Computed values

amorphous In-Ga mixed oxide with a molar In-to-Ga ratio of 3:1, O atom (bonded to 3 In at 2.06 to 2.10 Å), no defects, quench #1
functional: HSE06 on r²SCAN geometries
remark: such values missed their lab check; a learned potential made the glass
¹⁷O quadrupolar coupling constant C_Q: 6.31 MHz

cyclo[C(CHCH<sub>2</sub>)CHCHCHCH]* + * → cyclo[C(CHCH)CHCHCHCH]* + H* over Ru(10-11)
functional: harmonic transition-state theory on optB88-vdW//rev-vdW-DF2
remark: the same calculation in rev-vdW-DF2 missed its lab check on barriers
log10(k<sub>f</sub>/s⁻¹) at 200 °C: 9.3
log10(k<sub>f</sub>/s⁻¹) at 300 °C: 10.0
log10(k<sub>f</sub>/s⁻¹) at 400 °C: 10.5
common logarithm of the rate constant of the back reaction in s⁻¹ per site, at 300 °C and unit coverages: 7.5

the reaction PH3* → PH2* + H* on Si-terminated tetragonal MoSi2(112)
functional: rev-vdW-DF2
remark: not checked against measurements
surface reaction energy ΔE, each adsorbate in its own cell: -0.83 eV

the gas-phase dissociative electron attachment e⁻ + InMe2(SH) → InMe(SH)⁻ + CH3
functional: CCSD(T)//ωB97X-D3(BJ)
remark: not checked against measurements
thermochemical onset at 0 K: 0.71 eV

amorphous Ta2O5, reaction Ta-O + H2 → Ta-H + H-O of one molecule with one Ta-O bond, at the bond with the lowest transition state found
functional: r²SCAN+rVV10
remark: barely checked against measurements; a learned potential made the glass; probably about 0.2 eV too low, to judge by coupled cluster on molecules; the search is unsure in glasses with a metal; reducing the cations instead may be far more favourable; the attacked bond doesn't fully break
transition-state energy above the molecule's lowest state beside the bond: 0.73 eV

OH-covered a-SiO<sub>2</sub> with 4.1 OH nm⁻², reaction O-H* + AlCl3 → O-AlCl2* + HCl (first ligand exchange), lateral cell area of 1.45 nm²
functional: ωB97M-V//r²SCAN+rVV10
remark: r2SCAN+rVV10 missed its lab check on barriers; a lower path may exist; one patch of a glass that a learned potential made
energy barrier measured from the adsorbed state: 0.82 eV
relative energy of the transition state (zero = separated reactants): -1.01 eV
E<sub>b</sub>,rev referenced to the adsorbed products: 0.21 eV
overall barrier height, largest energy difference between any state and a later, higher one, counting desorption: 0.88 eV

perovskite-phase BaSnO<sub>3</sub>, (001) film at +1% biaxial strain, space group Fmmm
functional: PBEsol
remark: not checked against measurements; its symmetry isn't settled; a negative frequency is imaginary
wavenumber of the lowest-lying optic mode at the Brillouin-zone centre (20-atom cell, no LO–TO splitting): -15 cm^-1
maximum zone-center optical frequency ω<sub>max</sub> for the 20-atom cell excluding LO-TO splitting: 717 cm^-1

LiLaBi<sub>2</sub> intermetallic (P4/nmm, #129), r2SCAN-relaxed structure
functional: HSE06
remark: without dispersion, so weakly bound layers or chains may lie too far apart
⟨v<sub>F</sub>⟩: 10.6 ×10⁵ m/s

(110) facet of ZnF<sub>2</sub>, top Zn atom (originally bonded to 5 F) carrying 1 NH3, A = 1.65 nm² per surface cell
functional: r²SCAN+rVV10
net Bader charge on the Zn atom: 1.47 e
sum of the Bader charges of the ligands: 0.16 e
outward displacement of the Zn atom: 0.17 Å
length of the shortest bond between Zn and a surface atom: 2.03 Å
number of surface bonds retained by the Zn atom: 5

bare TiN(100), reaction RuO4 → RuO3* + O* at a full inhibitor layer of N,N-dimethylaniline (bound by PhNMe2 → C8H10N* + ½ H2; 2.2 per nm²), 1.78 nm² cell, gas at 10 Pa
functional: transition-state theory on rev-vdW-DF2//r²SCAN+rVV10
remark: not checked against measurements; an unconfirmed saddle; its electronic state is in doubt; with estimated vibrations
log10 of the net turnover frequency in s⁻¹ at 150 °C, neglecting competing reactions: 4.3
log10 of the net turnover frequency in s⁻¹ at 250 °C, neglecting competing reactions: 4.3
log10 of the net turnover frequency in s⁻¹ at 350 °C, neglecting competing reactions: 4.2

polar orthorhombic (space group No. 29) Hf<sub>0.5</sub>Zr<sub>0.5</sub>O<sub>2</sub> with Y on 6.25% of cation sites, compensating V_O on 1.56% and uncompensated V_O on 3.12% of O sites, stress-free, one Hf<sub>15</sub>Zr<sub>15</sub>Y<sub>2</sub>O<sub>61</sub> SQS, monodomain, 1 = long axis, 3 = polarization direction with fluorite as the nonpolar reference
functional: PBEsol
remark: not checked against measurements
piezoelectric tensor element e33: -1.62 C/m2
piezoelectric tensor element e31: -1.07 C/m2
piezoelectric tensor element e32: -1.43 C/m2
piezoelectric tensor element e15: -0.18 C/m2
piezoelectric tensor element e24: 0.65 C/m2

amorphous mixed oxide of indium, gallium and zinc in the atomic proportions 2:2:1, In atom (bonded to 6 O at 2.12 to 2.43 Å), no defects, quench #3
functional: r2SCAN
remark: such values missed their lab check, which had only other elements; a learned potential made the glass
¹¹⁵In C_Q: 170 MHz
EFG asymmetry parameter η: 0.75

O at the Σ7(321)[-111] symmetric tilt GB in bcc W, interstitial solute, areal density 1.06 nm⁻²
functional: PBEsol + Landauer transport
remark: the same calculation in r2SCAN missed its lab check on pure metals' clean boundaries; may not be converged
additional specific resistance due to the solute: 0.070 fΩ m²
resistance-area product: 1.18 fΩ m²
mean electron reflection probability: 51.8 %
Landauer conductance per unit cross-sectional area: 0.4403 ×10¹⁵ S/m²

gas-phase protolysis WH2Cp2 + HI → WH2CpI + CpH
functional: ωB97X-D3(BJ)
change in entropy from reactants to products at 298 K and 1 bar: 54.8 J/(mol K)
change in zero-point energy on reaction: 5.5 kJ/mol

amorphous phase of Si<sub>3</sub>N<sub>4</sub>, one Kr atom, at the migration bottleneck of one glass model, inside a ring with 6 Si and 6 N members, centred 1.71 Å from the nearest atom before gas insertion, tightest contact 2.45 Å from guest Kr to host N
functional: transition-state theory on r²SCAN+rVV10
remark: not checked against measurements; a learned potential made the glass; bonds of the glass change; uncertain by an order of magnitude or more; a real film may be far more permeable
log₁₀ gas permeability in mol·m/(m²·s·Pa), that cell, dilute limit, 25 °C: -161.6
log₁₀ gas permeability in mol·m/(m²·s·Pa), that cell, dilute limit, 200 °C: -107.3
log₁₀ gas permeability in mol·m/(m²·s·Pa), that cell, dilute limit, 400 °C: -79.8
log₁₀ gas permeability in mol·m/(m²·s·Pa), that cell, dilute limit, 900 °C: -52.1

tetragonal (P42/nmc) Hf0.5Zr0.5O2 with Ti on 12.5% of the cation sites, clamped to the polar phase's (111) plane at 0% biaxial strain, in its own lowest orientation, one quasi-random Hf14Zr14Ti4O64 cell
functional: PBEsol
remark: the same calculation in r2SCAN+rVV10 missed its lab check; the tetragonal cell is distorted, and is tetragonal only on average
mean static dielectric constant at fixed strain: 69.8
strain-clamped static relative permittivity normal to the film, c axis at about 55° to the normal: 97.9
smallest principal component of the clamped static dielectric tensor: 20.7
intermediate principal static κ at fixed strain: 47.5
ε<sub>max</sub>^S (static, largest principal value): 141.3

a free-standing (001) film of 6 cation layers cut from tetragonal (P42/nmc) ZrO2, indexed on a 3.6 × 3.6 × 5.2 Å cell, with 1 NH3 taken up on each face per 26 Å² cell
functional: r²SCAN on r²SCAN+rVV10 geometries
remark: not checked against measurements
E(parent bulk) − E(monoclinic P21/c bulk): 79.8 meV per cation

electron-induced heterolytic cleavage of gas-phase GaO into the Ga cation and the O anion
functional: ωB97M-V//ωB97X-D3(BJ)
remark: not checked against measurements
thermochemical onset at 0 K: 8.47 eV

O vacancy near the amorphous Al<sub>2</sub>O<sub>3</sub>/amorphous InGa<sub>3</sub>Zn<sub>2</sub>O<sub>8</sub> interface, at a depth of 2.6 Å in amorphous InGa<sub>3</sub>Zn<sub>2</sub>O<sub>8</sub> from interface 1, with 1 Ga and 2 Zn nearest neighbors
functional: HSE06
remark: one site in one model
spin-only total magnetic moment of the supercell, charge state 0: 0.00 μB
minimum cross-vacancy Ga-Zn distance, q = 0: 2.54 Å

the gas-phase reaction ZnMe(SMe) → ZnMe + SMe
functional: PBE0-D3(BJ)
length of the Zn-S bond to the dissociating ligand before dissociation: 2.155 Å
total WMBO to the leaving ligand: 0.53
relaxed force constant of the dissociating bond: 209 N/m
sum of Bader atomic charges over the leaving ligand in the reactant: -0.47 e
electronic dissociation energy with fragments kept at their geometries in the reactant: 337 kJ/mol

[Cu(C<sub>6</sub>H<sub>6</sub>O<sub>7</sub>)(H<sub>2</sub>O)<sub>3</sub>] = [Cu(C<sub>6</sub>H<sub>5</sub>O<sub>7</sub>)(H<sub>2</sub>O)<sub>3</sub>]⁻ + H⁺ in aqueous solution, ligand, in any protonation state: citrate
functional: LC-ωPBE-D3(BJ)/SMD//B3LYP-D4 with no outer waters and a literature proton hydration energy
remark: the same calculation in ωB97M-V/SMD missed its lab check; the method's mean absolute error on like measurements is 4.1 log units
acid dissociation exponent at 25 °C: 5.9

reaction RhCp(CO)2* + O* → Rh(cyclo[CCHCHCHCH])(CO)2* + OH* on Rh(111) precovered with 5.1 O per nm², lateral cell area: 1.57 nm²
functional: harmonic transition-state theory on RPBE//rev-vdW-DF2
remark: may be too fast, as any rise to the separated fragments isn't counted
log10 of the forward rate constant in s⁻¹ at 200 °C, per site at unit coverages: -7.3
log10 of the forward rate constant in s⁻¹ at 300 °C, per site at unit coverages: -3.8
log10 of the forward rate constant in s⁻¹ at 400 °C, per site at unit coverages: -1.3

neutral aqueous hydrolysis of SiH(SiH<sub>3</sub>)<sub>2</sub>-H (a molecular model of silicon) at the Si–H bond, 2 additional explicit water molecules, pure water, direct pathway without an adduct
functional: ωB97M-V/SMD//B3LYP-D4
remark: this method missed its lab check
gas-phase electronic term ΔE‡_gas of the Gibbs energy of activation at 25 °C: 103.6 kJ/mol
ΔΔG‡_solv (continuum model, 25 °C): -3.4 kJ/mol
ZPE contribution to ΔG‡ at 25 °C: -0.9 kJ/mol
thermal enthalpy part of the Gibbs energy barrier at 25 °C: -6.4 kJ/mol
entropy correction (-TΔS) to the Gibbs activation energy at 25 °C: 52.9 kJ/mol

gas-phase reaction Al(C2H5)2(CH3O) → Al(C2H5)(CH3O)(CH2) + CH3
functional: PBE0-D3(BJ)
remark: not checked against measurements
ΔH_298K of reaction: 338.7 kJ/mol
reaction entropy change, ΔS<sub>r</sub>, at 298 K and 1 bar: 164 J/(mol K)

Ti + V system (two neutral atoms in free space), lowest state found, referenced to the free atoms
functional: scalar-relativistic PBE0
remark: not checked against measurements
interatomic potential at 0.5 Å: 967.0 eV
interatomic potential at 0.6 Å: 530.1 eV
interatomic potential at 0.7 Å: 284.2 eV
interatomic potential at 0.8 Å: 161.9 eV
interatomic potential at 0.9 Å: 96.96 eV
interatomic potential at 1 Å: 57.32 eV

aqueous [Al(NO3)(H2O)5]²⁺, octahedral, singlet, ligand bound by 1 O; ligand, in any protonation state: nitrate
functional: B3LYP-D4/C-PCM with no outer waters
highest ν<sub>harm</sub>: 3804 cm^-1

lutetium silicide (LuSi) (Cmcm, #63), C interstitial defect
functional: LAK + defect scattering theory
remark: not checked against measurements
Δρ<sub>0</sub>,avg/c in the dilute limit: 40.2 μΩ cm per at.%

NH<sub>3</sub>* + O* → NH<sub>2</sub>* + OH* on the Si-terminated PtSi(011) surface (b < a < c)
functional: harmonic transition-state theory on rev-vdW-DF2
remark: this method missed its lab check on barriers; no saddle, as the path falls straight to the products
common logarithm of the rate constant of the back reaction in s⁻¹ per site, at 300 °C and unit coverages: 2.3

aqueous cleavage of the In-O bond of In(OH)2(H2O)-OGa(OH)2(H2O) (a cluster model of an oxide of In, Ga, Zn or Sn, such as IGZO or ITO) by F⁻, 3 extra explicit H2O, [etchant] = 1 M, incoming ligand coordinates to the metal first
functional: ωB97M-V/C-PCM//B3LYP-D4
remark: this method missed its lab check; includes the metal's uptake of water; the metal may hold too few waters; forms with a further bridge, which can be much lower, were left out
Gibbs free energy of the reactant complex relative to the separated reactants at 25 °C: -47.1 kJ/mol
activation free energy from the separated reactants to the first transition state (In–F bond formation) at 25 °C: -20.2 kJ/mol
ΔG of the intermediate vs. separated reactants (bond intact, new ligand other than H2O on the metal, 25 °C): -74.8 kJ/mol
G(TS2) − G(separated reactants) for the In–O bond-breaking step at 25 °C: -40.8 kJ/mol
Gibbs energy ΔG of the post-reactive complex relative to the reactants at infinite separation (25 °C): -40.7 kJ/mol

clean AlAs(110), band of the skeletal bend at C bonded to As and three C (mixed with the C-C stretch of CH3 bonded to C; rock of CH3 bonded to C; the highest in wavenumber of 3 such; 2 modes per cell) at the reacting site after the step AsH2C(CH3)3(g) → AsHC(CH3)3* + H* (at two bonded surface atoms (bare Al and bare As)), A<sub>cell</sub> = 1.4 nm²
functional: rev-vdW-DF2
remark: not checked against measurements; the product may have lower forms
infrared intensity I<sub>⊥</sub> (per cell, field perpendicular to the surface plane): 0.8 km/mol

S-covered Cu(110) at a coverage of 16.7 S atoms/nm², starting from the clean surface, reaction S(g) → S(surface), A = 0.72 nm² per surface cell
functional: r²SCAN+rVV10
remark: this method missed its lab check; a rebuilt layer, which a real surface needn't reach
integral reaction energy at this coverage, averaged from zero coverage: -4.16 eV

Ge (Fd-3m) with C on 0.463% of the Ge sites (2.0×10²⁰ cm⁻³), periodic array of neutral dopants, at the undoped r2SCAN lattice, site symmetry -43m
functional: r2SCAN
remark: not checked against measurements
mean NN distance d<sub>NN</sub> of C: 2.110 Å
shift of C away from its nominal lattice site: 0.00 Å
average nearest-neighbor distance of the replaced atom in the undoped crystal: 2.458 Å